[MVS] CaSrBaSeO6 (F-43m): calculated band gap = 3.85 eV
[HSEsol] ZnCu2SiO4 (I-4) (remark: doubtful): calculated minimum direct band gap = 1.363 eV